gas-phase silylation SiH(N(CH3)2)3 + SiH4 → CH3N(CH3)Si(N(CH3)2)(SiH3)N(CH3)CH3 + H2 / ωB97M-V//ωB97X-D3(BJ) (remark: not checked against measurements) / ΔH‡(298 K) relative to separated reactants on the singlet surface 283.4 kJ/mol
gaseous GaMe2(tBu), name: (tert-butyl)dimethylgallium / binary-encounter-Bethe (BEB) theory on Hartree-Fock orbitals with an ωB97M-V threshold (remark: not checked against measurements) / total electron-impact ionization cross section at 70 eV 19.8 Å² / total electron-impact ionization cross section at 100 eV 19.3 Å² / total electron-impact ionization cross section at 200 eV 15.4 Å² / total electron-impact ionization cross section at 500 eV 9.14 Å² / total electron-impact ionization cross section at 1000 eV 5.61 Å²
a-SiO₂ with an OH site density of 4.1 sites/nm², tetrakis(dimethylamido)molybdenum adsorbed, 1.45 nm² cell / transition-state theory on r2SCAN+rVV10 (remark: not checked against measurements; one patch of a glass that a learned potential made; the slab has a lower form) / Arrhenius activation energy E_a,des for desorption of the intact molecule, T = 250 °C 1.30 eV / log10 of the prefactor of molecular desorption in s⁻¹ at 250 °C 19.6 / log10 of the first-order rate constant for molecular desorption in s⁻¹ at 150 °C 4.1 / log10 of the first-order rate constant for molecular desorption in s⁻¹ at 250 °C 7.1 / log10 of the first-order rate constant for molecular desorption in s⁻¹ at 350 °C 9.1 / log10 of the first-order rate constant for molecular desorption in s⁻¹ at 450 °C 10.5
tetragonal (P42/nmc) HfO2 with In on 18.8% of the cation sites and compensating vacancies on 4.69% of the O sites, stress-free, one quasi-random Hf26In6O61 cell / HSE06 hybrid DFT (remark: not checked against measurements; the tetragonal cell is distorted, and is tetragonal only on average) / one third of the trace of the optical dielectric tensor 4.36
pristine (010) facet of Pnma NiSi (smallest lattice constant b), N atom (bonded to 2 Si and 2 Ni of the surface) of adsorbed atomic N, coverage 0.89 per nm² / r2SCAN ΔSCF on r2SCAN+rVV10 geometries (remark: not checked against measurements; the thin slab distorts; the surface is metastable, as it has a lower form) / ΔBE(N 1s) vs. N bonded to 3 H in gas-phase NH₃, after adding the work function Φ of the adsorbate-free surface -4.20 eV / initial-state (IS) shift of the N 1s core-electron binding energy from that of N attached to 3 H in gaseous NH₃, corrected by adding the adsorbate-free surface's work function 1.25 eV / screening contribution to the N 1s binding energy shift with respect to N bound to 3 H in gaseous NH₃, with the work function of the adsorbate-free surface added -5.45 eV
amorphous ternary oxide containing gallium and zinc in a mole ratio of 1 to 1, Ga atom (bonded to 4 O at 1.84 to 1.89 Å) (the higher in coupling of 2 such), defect-free, quenched sample 2 / HSE06 on r2SCAN geometries (remark: such values missed their lab check; a learned potential made the glass) / C_Q(⁷¹Ga) 13.2 MHz
free-standing (111) slab of polar orthorhombic (Pca21) ZrO₂ with 5 cation layers, polar axis c, with 4 HF taken up on each face per 46 Å² cell / r2SCAN+rVV10 (remark: not checked against measurements) / relative change in interlayer spacing from the bulk value for cation layers 1 and 2 (layer 1 at the positive face of the polarisation) 3.2 % / relative change in interlayer spacing from the bulk value for cation layers 2 and 3 (layer 1 at the positive face of the polarisation) 0.2 % / relative change in interlayer spacing from the bulk value for cation layers 3 and 4 (layer 1 at the positive face of the polarisation) 0.7 % / relative change in interlayer spacing from the bulk value for cation layers 4 and 5 (layer 1 at the positive face of the polarisation) 0.2 %
cubic elemental silicon (Si) [Fd3̄m], undissociated screw dislocation with interstitial Cr at its core,, Burgers vector 1/2⟨110⟩, line along ⟨110⟩, core structure: glide set, reconstructed with a double period, one defect per 15.4 Å of line / r2SCAN meta-GGA (remark: not checked against measurements) / ε(+1/0) − E_VBM,bulk at the core 0.38 eV / +1/0 charge-state transition energy in the bulk crystal, away from the dislocation, referenced to the bulk valence band edge 0.71 eV